Q: What does r2SCAN+rVV10 give for YPtTiTe5 [P4/nmm]?
A: The largest atomic magnetic moment is 1.32 Bohr magnetons, the μ0M is 0.00 T, the spin polarization ratio at the Fermi energy (absolute value) is 0.00 % and the FM stabilisation energy against the most favourable competing order is -55 meV per magnetic atom.

Q: What does DFT (r2SCAN) give for MnNiCu2Al4 [R-3m]?
A: The largest atomic magnetic moment is 3.85 Bohr magnetons, the μ0M is 0.42 T, the spin polarization ratio at the Fermi energy (absolute value) is 23 % and the FM stabilisation energy against the most favourable competing order is 9 meV per magnetic atom.

Q: What does r2SCAN+U give for CaMnAl2O6 [R-3m] (remark: the magnetic order is undecided)?
A: The largest atomic magnetic moment is 2.97 Bohr magnetons, the μ0M is 0.30 T, the spin polarization ratio at the Fermi energy (absolute value) is 53 % and the FM stabilisation energy against the most favourable competing order is 0.0 meV per magnetic atom.

Q: What does r2SCAN+U give for YNiNbO5 [C2/c]?
A: The largest atomic magnetic moment is 1.66 Bohr magnetons, the μ0M is 0.00 T and the FM stabilisation energy against the most favourable competing order is -33 meV per magnetic atom.

Q: What does r2SCAN+U give for CoFeVO5 [Pnma]?
A: The largest atomic magnetic moment is 3.95 Bohr magnetons, the μ0M is 0.23 T and the FM stabilisation energy against the most favourable competing order is -58 meV per magnetic atom.

Q: What does r2SCAN+U give for Lu4Cu4Mn3FeSc4O20 [Cm]?
A: The largest atomic magnetic moment is 3.86 Bohr magnetons, the μ0M is 0.00 T and the FM stabilisation energy against the most favourable competing order is -98 meV per magnetic atom.

Q: What does DFT (r2SCAN) give for CaAg2WS4 [Imma]?
A: The largest atomic magnetic moment is 0.96 Bohr magnetons, the μ0M is 0.00 T, the spin polarization ratio at the Fermi energy (absolute value) is 0.00 % and the FM stabilisation energy against the most favourable competing order is -34 meV per magnetic atom.

Task: estimate the DFT (r2SCAN) result for Fe4CuAl5 [P4/m].
Answer: largest atomic magnetic moment 2.09 Bohr magnetons, μ0M 0.00 T, spin polarization ratio at the Fermi energy (absolute value) 0.00 % and FM stabilisation energy against the most favourable competing order -23 meV per magnetic atom

Q: What does DFT (r2SCAN) give for MnPtS4 [Imma]?
A: The largest atomic magnetic moment is 3.04 Bohr magnetons, the μ0M is 0.00 T and the FM stabilisation energy against the most favourable competing order is -25 meV per magnetic atom.

Task: estimate the DFT (PBEsol) result for antiperovskite MgCo3C [Pm-3m].
Answer: largest atomic magnetic moment 0.36 Bohr magnetons, μ0M 0.23 T, spin polarization ratio at the Fermi energy (absolute value) 64 % and FM stabilisation energy against the most favourable competing order 10 meV per magnetic atom

Q: What does DFT (r2SCAN) give for PaNiAg4 [Pmmn] (remark: the magnetic order is undecided)?
A: The largest atomic magnetic moment is 0.31 Bohr magnetons, the μ0M is 0.02 T, the spin polarization ratio at the Fermi energy (absolute value) is 4 % and the FM stabilisation energy against the most favourable competing order is 0.0 meV per magnetic atom.

Q: What does DFT (r2SCAN) give for Cu3HfO5 [C2/m]?
A: The largest atomic magnetic moment is 0.54 Bohr magnetons, the μ0M is 0.00 T, the spin polarization ratio at the Fermi energy (absolute value) is 0.00 % and the FM stabilisation energy against the most favourable competing order is -69 meV per magnetic atom.